Calculated properties

r2SCAN+rVV10 run on Mg7HgTa4O18 in P3 finished: mass density = 6.97 g/cm³, energy relative to competing phases = 25 meV atom⁻¹, cohesive energy = 6.21 eV atom⁻¹
HISS run on Tl2TeCl6 in No. 225 finished: theoretical Eg (HISS) = 3.39 eV, theoretical smallest vertical gap relative to the band gap Eg, both from HISS = 0.27 eV
r²SCAN run on InAuCa2 in No. 123 finished: minimum plasma frequency over all directions = 4.86 eV, largest principal plasma frequency = 5.90 eV, rms Fermi velocity = 7.36 10⁵ m/s, ρ × λ = 13.0 10⁻¹⁶ Ω m², product of bulk resistivity and mean free path along the most favourable axis = 12.3 10⁻¹⁶ Ω m², ρλ along the worst axis = 14.9 10⁻¹⁶ Ω m²
a learned potential, harmonic, on a structure that the potential relaxed and DFT didn't run on PdCeN in No. 129 finished: lowest Γ-point optical phonon frequency from a machine-learned potential (negative if imaginary) = 46 1/cm, highest Γ-point phonon frequency without LO-TO splitting (machine-learning potential) = 531 1/cm, lowest phonon frequency at cell-doubling wavevectors from a machine-learning potential (negative if imaginary) = -21 1/cm, imaginary soft-mode frequency from an ML potential (most negative value, 0 if none) = -21 1/cm, highest phonon frequency from a machine-learned interatomic potential = 663 1/cm
r²SCAN run on KLiI2 in Pna21 finished: theoretical band gap = 4.54 eV
an optimally tuned hybrid (PBE-based, with a spin-orbit correction) run on In2PbSe4 in No. 66 finished: theoretical direct–fundamental bandgap difference (optimally tuned hybrid functional) = 0.02 eV
r²SCAN run on SnAlF5 in No. 15 finished: frequency of the highest optical mode at q = 0 neglecting LO–TO splitting = 619 1/cm
GGA-PBEsol run on TiAg3S4 in No. 215 finished: average volume per atom = 25.9 Å^3/atom
r²SCAN run on Pd4Ba2Sb2Se in No. 164 finished: average volume per atom = 25.2 Å^3/atom
r²SCAN run on Pd2LiSi in No. 225 finished: rms Fermi velocity = 8.73 10⁵ m/s
r²SCAN run on Cu3NaSb5 in No. 191 finished: average volume per atom = 24.0 Å^3/atom
r2SCAN+rVV10 run on BeN3Cl in No. 11 (remark: without LO-TO splitting) finished: highest phonon wavenumber at q = 0 (without LO–TO splitting) = 2416 1/cm
r²SCAN run on FePSe in P21/c finished: average volume per atom = 14.4 Å^3/atom
r2SCAN+rVV10 run on HgAlS2 in Pbam (remark: without LO-TO splitting) finished: highest phonon wavenumber at q = 0 (without LO–TO splitting) = 533 1/cm
r²SCAN run on RhSn in P-62m finished: r2SCAN resistivity of a square wire of width 8 nm at 300 K = 4.9 uOhm cm
r2SCAN, of the electrons alone, at long wavelengths run on Ba2Tl2O5 in No. 62 finished: optical refractive index = 2.340, birefringence δ = 0.108